Computed values

- TaHfSe₄ [P6̄m2, hexagonal]: rev-vdW-DF2 theoretical band gap E_g 0.0 eV
- Al₈P₇As [Pmm2, orthorhombic], uniaxial strain ε = +2% along [010]: PBE lattice parameter a 3.913 angstrom, b lattice parameter 7.986 angstrom, unit cell dimension c 10.95 angstrom, crystal density 2.464 g cm⁻³, mean nearest-neighbour (NN) spacing 2.394 angstrom, shortest center-to-vertex distance in the P coordination polyhedron 2.384 angstrom
- V2IrNiSi2 [R3m], on the lattice of V2CoNiSi2: PBE D(E) averaged from about 0.2 eV below to about 0.2 eV above E_F 0.755 states/eV per atom, spin polarisation near the Fermi level 72.67 %, largest on-site spin moment 0.741 Bohr magnetons
- Ba₂CuO₂Cl [R3̄m, rhombohedral], +1% isotropic strain within the (0001) plane: PBEsol static k value 9
- Hf2ZrMoN4 [P4mm]: r2SCAN D(E) averaged from about 0.2 eV below to about 0.2 eV above E_F 0.418 states/eV per atom
- AuCu3-type YSn3 [Pm-3m], -1.2% uniaxial strain along [111]: LDA (remark: doubtful) D(E) averaged from about 0.2 eV below to about 0.2 eV above E_F 0.490 states/eV per atom
- Ga2AlN3 [P3m1], at 12 GPa: PBEsol hole eff. mass (directional harmonic avg.) 0.652 m₀
- YScIn₂N₄ [Pmm2, orthorhombic], uniaxial strain ε = +1.6% along [100]: HSE06 theoretical E_g^dir 2.331 eV
- Ti2S3Se [P3m1], -2.4% biaxial strain in the (0001) plane: PBEsol D(E) averaged from about 0.2 eV below to about 0.2 eV above E_F 0.295 states/eV per atom
- Ru₂B₃ [P6₃/mmc, hexagonal], +1% equibiaxial strain in (0001), other strain components zero: PET-MAD-S 1.6 (machine-learned potential) (remark: without LO-TO splitting) highest Γ-point phonon frequency 712 cm^-1
- Ga₃AlO₆ [R3, rhombohedral], uniaxial strain ε = -1.2% along [11̄00]: MACE-MPA-0+D3(BJ) (machine-learned potential) mean atomic volume 9 Å³ per atom
- NiCu₃ [R3̄m, rhombohedral]: MEAM (force field) mean atomic volume 12 Å³ per atom